Calculated properties

Q: What does PET-MAD-S 1.6 (machine-learned potential) give for Al3As3BiIn in Pm, #6?
A: The G_VRH is 29.93 GPa, the polycrystalline Young's modulus (Hill) is 76.52 GPa, the Poisson's ratio (Hill) is 0.278, the longitudinal sound velocity v_l (polycrystalline) is 4.439 km/s, the polycrystalline shear wave velocity is 2.460 km/s and the Debye temperature from elastic wave velocities is 273.9 K.

Q: What does PET-MAD-S 1.6 (machine-learned potential) give for N2SrTi in R-3m, #166?
A: The V/N is 12.8 Å³ per atom.